DFT results

r2SCAN+rVV10 gives V$_{\mathrm{In}}^{0}$ (site 3 of 3) in In$_{6}$AlP$_{7}$ (space group Cm) (28-atom supercell, referenced to the pure elements) (remark: doubtful: it includes the strain energy of another functional's geometry) an energy of formation of 4.9 eV.
r2SCAN meta-GGA gives V$_{\mathrm{Bi}}^{0}$ in BaBiBO$_{4}$ (barium bismuth oxyborate) (space group C2/m) (42-atom simulation cell) a total spin magnetic moment of the cell of 1 μB and a maximum local spin moment of 0.370 μB.
MS-B86bl gives In$_{\mathrm{Co}}$ in face-centered cubic cobalt (1 out of 27) (remark: doubtful: it includes the strain energy of another functional's geometry) a ΔE$_{sub}$ of 1.1 eV.
HSEsol predicts that the (110) facet of V$_{2}$Ir$_{3}$Zn (space group P4/mmm) (7.9 Å slab) has a density of electronic states g(E) within roughly 0.2 eV on either side of the Fermi level of 0.707 states/eV per atom.
HSE12 predicts that Sc$_{6}$RuGa$_{2}$ (space group P-62m) has a density of electronic states g(E) within roughly 0.2 eV on either side of the Fermi level of 0.389 states/eV per atom.
HSE06 hybrid DFT gives Bi$_{\mathrm{Te}}$ in a sheet of TeSe$_{2}$ (1 out of 12) a ⟨d$_{NN}$⟩ (dopant site, 4-fold coordination) of 2.967 Å.
HSE06 hybrid DFT gives the (110) facet of Na$_{2}$AgCl$_{3}$ (space group I4/mmm) (11.1 Å slab) a mean NN distance of 2.757 Å, a slab thickness between the outermost nuclei of 8.550 Å and a minimum interatomic distance of 2.738 Å.
DFT (PBEsol) gives the (11-20) facet of MoSiC$_{2}$ (space group R3m) (9.3 Å slab) a theoretical band gap E$_{g}$ of 0.0 eV.
DFT (PBEsol) gives N$_{\mathrm{i}}^{0}$ in Zr$_{4}$Mo$_{4}$CN$_{7}$ (space group Pm) (32-atom supercell, referenced to the pure elements) an energy of formation of 0.4 eV.
PET-OMat-S (machine-learned potential) predicts that the (10-10) facet of Ca$_{3}$Ag$_{3}$As$_{2}$Sb (space group P-62m) (6.2 Å slab) has a surface energy of 0.8 J m-2.
DFT (PBEsol) gives Rh$_{\mathrm{Ru}}^{0}$ in TaRu$_{2}$Rh (space group P4/mmm) (32-atom supercell, referenced to the pure elements) an energy of formation of -0.6 eV.
r2SCAN+rVV10 gives Fr$_{2}$CuF$_{6}$ (space group Fm-3m) (remark: doubtful: the cells may differ in a second way, such as a distortion that only some of them made, so their differences needn't come from the stated change) a density of electronic states g(E) within roughly 0.4 eV on either side of the Fermi level of 0.312 states/eV per atom.
SCAN+rVV10 gives the (001) facet of ScSbO$_{4}$ (space group P2$_{1}$/c) (5.3 Å slab) a theoretical band gap E$_{g}$ of 2.7 eV.
r2SCAN+D3(BJ) gives v$_{\mathrm{H}}^{0}$ in VTe$_{2}$H (space group R3m) (28-atom simulation cell) a mean radial shift ⟨Δr⟩ of the defect's first neighbours (negative if inward) of 0.154 Å and a largest atomic shift in the host crystal of 0.154 Å.
MACE-MPA-0 (machine-learned potential) gives Mn3PtNi4 (space group Cmmm) an average volume per atom of 13 Å3/atom.
r2SCAN meta-GGA predicts that Ni$_{6}$Ag$_{2}$Co$_{3}$CuSn$_{4}$ (space group Cm) (remark: doubtful) has an E$_{mix}$ (ref. Ni$_{3}$AgCu$_{2}$Sn$_{2}$ and Ni$_{3}$AgCo$_{2}$Sn$_{2}$, both Pm) of 10.65 meV atom⁻¹.
HISS gives the (101) facet of CaScAu$_{4}$ (space group P4/mmm) (13.3 Å slab) a density of electronic states g(E) within roughly 0.2 eV on either side of the Fermi level of 0.399 states/eV per atom.
HSE12s gives the (110) facet of Cs$_{2}$LiFeCl$_{6}$ (space group Fm-3m) (14.1 Å slab) (remark: not the ground state) a net magnetic moment μ of 0.5 μB per atom.
DFT (PBEsol) gives Ga$_{\mathrm{Si}}$ in ZnSiO$_{3}$ (zinc metasilicate) (space group Ibam) (1 out of 8) a ΔE$_{sub}$ of 5.4 eV.
DFT (PBEsol) predicts that V$_{\mathrm{B}}^{0}$ (site 2 of 2) in Ga$_{2}$BP$_{3}$ (space group P3m1) (48-atom simulation cell) (remark: doubtful: the moment doesn't fit the electron count, so bands are partly filled on this k-mesh) has a total spin magnetic moment of the cell of 0.556 μB and a maximum local spin moment of 0.060 μB.
HSE06 hybrid DFT gives He$_{\mathrm{i}}^{0}$ in Sc$_{3}$Cu$_{2}$Zn$_{3}$ (space group P-62m) (24-atom supercell, referenced to the pure elements) (remark: doubtful: it includes the strain energy of another functional's geometry) an energy of formation of 1.6 eV.
HSE06 hybrid DFT gives the (001) facet of pyrite-type SiN$_{2}$ (6.7 Å slab) a valence band maximum below the vacuum level of 6.6 eV.
rVV10 predicts that Sc2I3 (space group C2/m) has a theoretical width of the largest electronic gap close to E$_{F}$ of 0.381 eV and a theoretical energy gap between occupied and unoccupied states of 0.381 eV.
SCAN+rVV10 predicts that YGaO$_{3}$ (space group R-3c) has a conduction-band effective mass of 0.52 m_e.
HSE06 hybrid DFT gives the (010) surface of BaCo2Ga5 (space group Immm) (13.7 Å film) a theoretical band gap E$_{g}$ of 0.0 eV.
HSE06 hybrid DFT gives the (10-10) facet of PdAu$_{3}$Cu$_{2}$In$_{3}$ (space group P-62m) (6.6 Å slab) a vacuum work function of 4.6 eV.
r2SCAN+rVV10 predicts that the (110) facet of CrAs$_{2}$ (chromium diarsenide) (space group Cmc2$_{1}$) (8.8 Å slab) has a maximum local spin moment of 3.186 μB.
r2SCAN meta-GGA gives a neutral Pd vacancy (site 3 of 5) in NbMnPd14 (space group P4/mmm) (32-atom cell) a mean radial shift ⟨Δr⟩ of the defect's first neighbours (negative if inward) of -0.025 Å and a largest atomic shift in the host crystal of 0.041 Å.
DFT (PBEsol) gives a (001) film of WAl (about 12 Å thick ({100} on the underlying cubic axes), with Cu for the outermost Al) a vacuum work function of 4.8 eV.
vdW-DF gives half-Heusler ZrNiGe (remark: doubtful: it includes the strain energy of another functional's geometry) an E$_{f}$ of -0.7 eV atom⁻¹.
MACE-MPA-0+D3(BJ) (machine-learned potential) gives Gd substituting for Bi (6-fold site) in BiNbO4 (space group P-1) (1 in 4) a ΔE$_{sub}$ of -5.7 eV.
vdW-DF2 predicts that Si$_{4}$PN$_{3}$ (space group C2/m) has an E$_{f}$ of -0.4 eV atom⁻¹.